Computed values

Y2Ti4Ga3C3 [C2/c, No. 15] was studied in r2SCAN, where its mean Bader basin volume (Y) equals 14.9 Å³, its mean Bader basin volume (Ti) equals 9.9 Å³, its mean Bader basin volume (Ga) equals 22.9 Å³ and its mean Bader basin volume (C) equals 14.5 Å³. Within r2SCAN+U, K3LiMn2Cl9 [P-3m1, No. 164] is found to have a resistivity times mean free path along worst axis of 311 ×10⁻¹⁶ Ω m² and a spin polarisation of current of 100 %. Na2CaTeS4 [Imma, No. 74] was studied in r2SCAN, where its electron mass (along a) equals 0.17 m_e, its electron mass (along c) equals 0.66 m_e and its electron mass (along b) equals 0.68 m_e. Mn3OCl5 [P-1, No. 2] was studied in r2SCAN+U+rVV10, where its largest spin moment within a sphere equals 4.40 μB. Within r2SCAN, K3PmDy2O6 [C2/m] is found to have a volume of 16.4 Å³/atom. AgAu6Sb [Fmmm] was studied in r2SCAN, where its electrons per atom (filled shells, Sb 5p) equals 3.5 and its band centre from the Fermi level (filled shells, Sb 5p) equals -4.34 eV. SrPd6Ga12 [R-3m, No. 166] was studied in r2SCAN, where its electrons per atom (filled shells, Pd 4d) equals 9.2, its band centre from the Fermi level (filled shells, Pd 4d) equals -3.85 eV, its electrons per atom (filled shells, Ga 4s) equals 1.1, its band centre from the Fermi level (filled shells, Ga 4s) equals -6.57 eV, its electrons per atom (filled shells, Ga 4p) equals 2.1 and its band centre from the Fermi level (filled shells, Ga 4p) equals -3.73 eV. Mg6PtCu2 [Immm, No. 71] was studied in r2SCAN, where its mean Bader basin volume (Mg) equals 7.5 Å³, its mean Bader basin volume (Pt) equals 48.4 Å³ and its mean Bader basin volume (Cu) equals 33.0 Å³. Within r2SCAN, Y5Mg4Al [P4/mmm, No. 123] is found to have a states at the Fermi level per eV per atom of its element (Y 4d) of 1.00 and a states at the Fermi level per eV per atom of its element (Al 3p) of 0.28. Mg5Zr3 [P4/mmm, No. 123] was studied in r2SCAN, where its interband ε2 (3 eV) equals 7.4 and its interband ε2 (5 eV) equals 4.0. Within HSE06, Rb2Y2ZrSe6 [C2/m, No. 12] is found to have a computed band gap of 2.23 eV. Within HSE06, Ba4TiRu3O12 [R-3m] is found to have a computed least direct gap of 1.45 eV. ScMgZn [P-62m, No. 189] was studied in r2SCAN, where its plasma frequency equals 3.32 eV, its rms Fermi velocity equals 4.03 ×10⁵ m/s, its resistivity times mean free path equals 19.0 ×10⁻¹⁶ Ω m², its lowest plasma frequency equals 2.40 eV, its highest plasma frequency equals 4.65 eV and its resistivity times mean free path along best axis equals 10.4 ×10⁻¹⁶ Ω m². Rb2Zn2Se2S [C2/m, No. 12] was studied in r2SCAN+rVV10, where its volume equals 26.9 Å³/atom. Sr3CaNb2O9 [P21/c, No. 14] was studied in r2SCAN, where its bulk over shear modulus equals 1.90, its longitudinal sound speed equals 6.62 km/s, its transverse sound speed equals 3.68 km/s, its mean sound speed equals 4.10 km/s, its Debye temperature equals 509 K and its minimum lattice thermal conductivity equals 1.4 W/(m K). Zr2Pd3Cu2 [C2/m, No. 12] was studied in r2SCAN, where its elastic constant (C46) equals 1.6 GPa.